Crystal	Symmetry	System	Method	Surface energy per unit area [J/m^2]
MgGa2SiN4	I-42m	(110) surface	r2SCAN+rVV10	2.36
Ti2TcAl	P4/mmm	(110) surface	r²SCAN	2.30